{"compound": "vacuum-separated ZrO2 (010) slab containing 8 cation planes and constructed from the nonpolar orthorhombic structure (space group Pbcn)", "system": "clean slab, indexed to a 5.0 × 5.6 × 5.2 Å bulk cell", "method": "r2SCAN on r2SCAN+rVV10 geometries", "remark": "not checked against measurements; the Pbcn crystal isn't quite a minimum; it may have no barrier to the lower form; only metastable", "surface energy γ (mean of both faces) [J/m^2]": 2.59, "E_rel (reference: bulk monoclinic P21/c) [meV per cation]": 652.9}
{"compound": "freestanding Hf0.5Zr0.5O2 membrane with (001) faces and 3 cation layers, derived from the polar oIII polymorph (Pca2_1)", "system": "c-axis polarization, plane-by-plane Hf/Zr alternation, 1×2 surface supercell, 1 extra O²⁻ on the positive surface and as many missing from the negative surface per 53 Å²", "method": "r2SCAN on r2SCAN+rVV10 geometries", "remark": "not checked against measurements; it may have no barrier to the lower form; only metastable", "surface energy γ (mean of both faces) [J/m^2]": 1.99, "E_rel (reference: bulk monoclinic P21/c) [meV per cation]": 1151.5, "E_vac(P+ face) − E_vac(P− face) [eV]": 0.76}
{"compound": "free-standing θ-Al2O3(010) slab (C2/m) with 10 cation layers", "system": "hkl in the 11.8 × 2.9 × 5.6 Å cell setting, 3 HF/64 Å² adsorbed on each face", "method": "r2SCAN on r2SCAN+rVV10 geometries", "remark": "not checked against measurements", "surface energy γ (mean of both faces, relative to the crystal and free HF at 0 K) [J/m^2]": 0.16, "excess energy over the bulk corundum-type α phase (space group R-3c) and isolated HF at 0 K [meV per cation]": 86.6, "relative energy of the source crystal with respect to bulk corundum-type α (R-3c) [meV per cation]": 54.6, "mean HF uptake energy per molecule, relative to the adsorbate-free film (negative if downhill) [eV]": -2.332}
{"compound": "a free-standing (0001) film of 4 cation layers cut from hexagonal (P-3m1) La2O3", "system": "indexed on a 3.9 × 3.9 × 6.1 Å cell, 2×2 cell, with 3 × (O replaced by NH) on each face per 53 Å² cell", "method": "r2SCAN on r2SCAN+rVV10 geometries", "remark": "not checked against measurements", "surface energy γ (mean of both faces, relative to the crystal and free NH3 and H2O at 0 K) [J/m^2]": 2.35, "energy relative to the bulk hexagonal (P-3m1) phase and free NH3 and H2O at 0 K [meV per cation]": 981.5, "reaction energy ΔE per replacement of O with NH on the pristine film, consuming NH3 and releasing H2O (negative if favourable) [eV]": 1.738}